DFT results

r²SCAN+rVV10 gives atomic F adsorbed on amorphous HfO2 with 6.7 F per nm² (surface coverage 0.84 /nm²) (remark: one small patch, and a learned potential made the glass; the surface is metastable, as it has a lower form) a min. d(F–Hf), adsorbate F to surface Hf of 1.93 Å.